Na7LiCd4SnGe3S16 [P1] / r2SCAN+rVV10 / formation energy per atom: -0.94 eV/atom